- monoclinic PtPd3Ag2 in P21/m, (100) surface, 7.9 Å thick film: EAM (force field) surface energy σ 1.7 J/m2
- TiRh2, (010) surface slab, about 8 Å thick, with iridium in place of the outermost rhodium: HISS DOS within ~0.2 eV of EF 0.504 states/eV per atom
- SnSi2Ge3 in Pmm2, neutral Si vacancy (next to 2 Si and 2 Sn), 24-atom cell: SOGGA11 calculated E_gap (HOMO-LUMO) 0.000 eV
- Ga6Te5Se, tin-on-gallium substitution (Sn_Ga) (site 2 of 6) in a sheet, substitution level 1/18: MACE-MPA-0 (machine-learned potential) substitutional energy 0.6 eV
- tetragonal Y2MnAsO8 in I-4m2, neutral oxygen vacancy (V_O) (next to 1 Mn), 36 atoms per supercell: r2SCAN net μ_spin per cell 8 Bohr magnetons, maximum spin magnetic moment on a single atom 3.032 Bohr magnetons
- monoclinic In2AlPSbAs in Pm: PET-OMAD-S (machine-learned potential) isotropic shear modulus μ (Hill approximation) 25.47 GPa, VRH Young's modulus 66.29 GPa, highest zone-center phonon frequency of the computed cell 407.1 cm-1, In2AlPAs2–In2AlPSb2 mixing energy (Pm endmembers as reference) 2.176 meV atom⁻¹, Poisson's ratio from the Hill-averaged bulk and shear moduli 0.301, empirical Vickers hardness estimate 3.846 GPa
- tetragonal Ti2TaSn in P42/mmc, manganese-on-titanium substitution (Mn_Ti), substitution level 1/16: r2SCAN (remark: doubtful: the cells may be in different spin or electronic states, so their differences needn't come from the stated change) volume change per atom 0.102 %
- β-WB in Cmcm, Ga substituting for B, 1 in 14: HSE06 DOS within ~0.4 eV of EF 0.296 states/eV per atom